PET-MAD-S 1.6+D3(BJ) (machine-learned potential) gives monoclinic ZrO2 in No. 14 (-4.5% biaxial strain in the (001) plane, other dimensions held) a strain-induced change in total energy of 79.10 meV atom⁻¹ and a direction-averaged in-plane stress σip (positive for tension) of -25.96 GPa. CHGNet 0.3.0 (machine-learned potential) predicts that CsCl-type ZrCu (-1.5% biaxial strain in the (001) plane) has a strain-induced change in total energy of 1.440 meV atom⁻¹ and a direction-averaged in-plane stress σip (positive for tension) of -0.847 GPa. Tersoff (force field) predicts that 19H-SiC in P3m1 (+0.5% biaxial strain in the (10-10) plane) has a strain-induced change in total energy of 0.899 meV atom⁻¹ and a direction-averaged in-plane stress σip (positive for tension) of 2.828 GPa. EAM (force field) gives Fe6CoPt in P4/mmm (+1% biaxial strain in the (001) plane, other dimensions held) a strain-induced change in total energy of 3.225 meV atom⁻¹ and a direction-averaged in-plane stress σip (positive for tension) of 4.386 GPa.